Computed values

Crystal & Case & Functional & Remark & Result \\
\hline
α-cristobalite SiO$_{2}$(101) with a single-silanol density of 4.9 nm⁻² & band of the antisymmetric C-H stretch of CH3 bonded to Si (6 modes per cell) at the reacting site before the step O-SiMe3* + MoO2Cl2 → O-MoO2Cl* + SiMe3Cl (earlier: SiMe3(NMe2) binds at O-H and loses NMe2 as HNMe2), simulation cell of 1.6 nm² & r2SCAN+rVV10 & - & mean length of the bonds involved in the stretch 1.095 Å; Cartesian spring constant between the bonded atoms along the internuclear axis 30.0 eV/Å² \\
N$_{2}$H$_{4}$ adsorbed on GaN(0001) with NH$_{2}$ on 3/4 of the top Ga atoms and NH$_{3}$ on the remaining 1/4 & molecularly adsorbed at 0.95 per nm² & r2SCAN+rVV10 & the slab has an unscreened polarization field & deformation energy of the substrate 0.04 eV; adsorbate contribution to the deformation energy 0.00 eV; adsorbate-surface interaction energy E$_{int}$ at the adsorbed geometry -0.46 eV; adsorption energy contribution from nonlocal vdW correlation -0.14 eV; change in zero-point energy upon adsorption 0.04 eV; highest harmonic vibrational frequency of the adsorbate 3536 cm-1 \\
HfO$_{2}$($\bar{1}$11) (monoclinic, hydroxylated, 2.3 terminal OH nm⁻² + 2.3 bridging OH nm⁻²) & surface Hf atom (bonded to 6 O, and to F of the adsorbate; 1.5 Å below the adsorbate-free surface's top heavy atom) beside reacted SiMe3F (split into C3H9Si (on O) and F (on Hf)), adsorbate coverage of 0.76 per nm² & r2SCAN ΔSCF on r2SCAN+rVV10 geometries & its lab check passed, but had no case like this; other products may be lower; less sure for a transition metal in a compound & Hf 4f7/2 binding energy shift relative to the substrate peak 0.12 eV; initial-state Hf 4f7/2 chemical shift referenced to the substrate signal -0.10 eV; screening component of the substrate-referenced hafnium 4f7/2 binding-energy shift 0.22 eV \\
Nd-doped polar orthorhombic ZrO$_{2}$ (Pca2₁) with Nd on 6.25% of cation sites and charge-compensating vacancies on 1.56% of O sites & (001) film with ε$_{xx}$ = ε$_{yy}$ = 0% in the film plane, one quasirandom Zr$_{30}$Nd$_{2}$O$_{63}$ supercell, monodomain, index 1 for the long axis, index 3 for the polarization direction relative to fluorite & LDA & not checked against measurements & C$_{11}$ 373 GPa; C$_{22}$ 369 GPa; C$_{33}$ 356 GPa; C$_{23}$ 127 GPa; C$_{13}$ 127 GPa; C$_{12}$ 156 GPa \\
(001) face of silicon (2×1 structure, rest of the surface covered with H) & band of the symmetric C-H stretch of CH3 bonded to Ge (one mode per cell) at the reacting site after the step SiH3CH3(g) → SiH3* + CH3* (at neighbouring atoms of two dimers in one row (bare Ge and bare Ge)), simulation cell of 2.4 nm² & PBEsol & not checked against measurements; the product may have lower forms & out-of-plane IR intensity per cell 1.9 km/mol \\
a Ga vacancy near the interface of Al2O3 on As-terminated In0.5Ga0.5As(001) & 2.4 Å into the In0.5Ga0.5As from interface 2, the lower As-terminated (001) face of In0.5Ga0.5As against Al2O3, at a site bonded to 4 As & TASK & one site in one model; one charge is only metastable; the defect moves or rebonds away from this site; the same calculation in HSE06 missed its lab check & (+1/0) charge transition level above the VBM of In$_{0.5}$Ga$_{0.5}$As 0.99 eV \\
a single Hf adatom on Rh(110) & - & PBEsol & the same calculation in r2SCAN+rVV10 missed its lab check on metal adatoms; the adatom is metastable, as it's lower once it enters or rearranges the surface & E$_{ads}$ (vs. isolated atom, negative = bound) -8.849 eV \\
non-crystalline In–Ga–Zn oxide with [In]:[Ga]:[Zn] = 2:3:1 & O atom (of a hydroxyl; neighbours Zn at 2.08 Å (which has 5 O), In at 2.23 Å (6 O), In at 2.28 Å (7 O); H at 0.973 Å; 0.97 Å from the defect) at interstitial H (charge +1; as a hydroxyl; nearest metals Zn at 2.5 Å, In at 2.7 Å, Zn at 2.7 Å, In at 2.8 Å and Ga at 3.1 Å), spectral broadening 1 eV, measured ZnO peak used as the energy calibration standard & r2SCAN with a full core hole & not checked against measurements; a learned potential made the glass; includes a lasting rearrangement of the glass & σ$_{peak}$ (O K-edge absorption, 1st of 2 peaks) 1.26 Mb; peak absorption cross section at the oxygen K edge (2nd peak out of 2) 0.48 Mb \\